Calculated properties

single Au adatom on 1.5% biaxially tensile-strained Al(111) | r2SCAN+rVV10 | shortest adatom–Al bond length at the saddle point of the hop with the lowest activation energy: 2.42 angstrom | adatom height at the transition state of the easiest hop, relative to the clean surface's outermost atom: 1.66 angstrom | Bader charge at the saddle point of the lowest-barrier hop: -1.59 e | adatom local spin magnetic moment, magnitude, by Hirshfeld analysis at the saddle of the minimum-barrier hop: 0.00 μB